{"compound": "rhodium (111) surface with a quarter of its top-layer atoms replaced by platinum", "method": "GGA-PBEsol", "remark": "the added element's arrangement is assumed", "vacuum work function [eV]": 5.40}
{"compound": "Ni2Si(011) slab", "space_group": "Pnma", "system": "outer planes as cut: Si2/Ni2/Ni2/Ni2 at depths of 0.0/0.2/1.0/1.4 Å, axes: 5.0 × 3.7 × 7.0 Å", "method": "rev-vdW-DF2", "remark": "not checked against measurements", "vacuum work function [eV]": 4.98, "experiment": "Ni2Si (Pnma): work function 4.9 eV"}
{"compound": "VAl3(211) slab", "space_group": "I4/mmm", "system": "outer planes as cut: V/Al/Al/Al at depths of 0.0/0.4/0.8/1.2 Å, axes: 3.8 × 3.8 × 8.3 Å", "method": "optB88-vdW//rev-vdW-DF2", "remark": "not checked against measurements", "vacuum work function [eV]": 4.12}
{"compound": "CuAl2(101) slab", "space_group": "I4/mcm", "system": "outer planes as cut: Al/Al/Cu/Al at depths of 0.0/1.2/1.5/1.9 Å, axes: 6.0 × 6.0 × 4.9 Å", "method": "optB88-vdW//rev-vdW-DF2", "remark": "not checked against measurements", "vacuum work function [eV]": 4.17}